| Compound | Space group | Theory | Mass density [g/cm^3] | Energy above the lowest-energy combination of other phases [meV per atom] | Energy of cohesion [eV atom⁻¹] |
|---|---|---|---|---|---|
| C2H2N6 | P21/c | r2SCAN+rVV10 | 1.95 | 412 | 4.61 |